Computed values

When Cu2HfGeS4 [Cm] (element: Cu, temperature: 600, vacancies: 0) is calculated with PET-MAD, by classical dynamics (remark: an upper limit), the log10 of Cu's tracer diffusion coefficient (or its upper limit) at 600 K in the perfect crystal, in dynamics under a universal potential is -6.21 cm²/s and the log10 of Cu's ionic conductivity (or its upper limit) at 600 K in the perfect crystal, in dynamics under a universal potential is -1.47 S/cm.
We ran r²SCAN on Y2Ta2O7Cl2 [C2/m] and found that its formation energy is -3.29 eV per atom.
We ran r²SCAN on monoclinic KVO2(SeO3) [P2_1/c] and found that its theoretical band gap is 3.80 eV.
We ran learned potential, on a structure that it relaxed and DFT didn't on a (001)-oriented surface of orthorhombic W2MoReC4 [Pmm2] and found that its adsorption energy of N by a learned potential, on a structure that it relaxed and DFT didn't is -0.40 eV.
We ran DFT-LDA on cubic Zn2B3O6 [I-43m] and found that its formation energy is -2.36 eV per atom.
When GaAs containing 23% AlAs, grown at 400 °C at an anion share of 0.42 and doped with cadmium (10^18.65 cm⁻³) and selenium (10^16.5 cm⁻³) is calculated with VASP (PBEsol with hybrid band edges) (remark: in holes, at the solubility limit), the log10 of the doping limit per cm³ is 15.87.
We ran r²SCAN on a (101)-oriented surface of tetragonal HfGa2 [I4_1/amd] and found that its surface energy is 1.67 J/m².
When rhombohedral Pd2Pt7Te8 [R3m] is calculated with r²SCAN+rVV10, the volume is 22.4 Å³ per atom.